Calculated properties

Within a mean-field microkinetic model on r2SCAN+rVV10//rev-vdW-DF2 (worse than guessing on published processes), thermal ALD of NiSi on Ni/Si-terminated NiSi(111) from Ni(dmap)2, then SiH4 (doses: 10 Pa for 2 s then 100 Pa for 10 s, with 5 s purges, dmap: 1-dimethylamino-2-propoxide) (remark: this model missed its lab check; the precursor already loosens a ligand as it lands; the model has no sink for the precursor's carbon, so any that stays limits growth; saturation is unsure, as dense layers rebuild the surface; no growth of NiSi, with solid C favoured; that may be false, as this functional puts deposition too far uphill; not yet steady) is found to have a net Ni growth per cycle (200 °C) of 0.026 atoms/nm² and a net Si growth per cycle (200 °C) of 0.065 atoms/nm².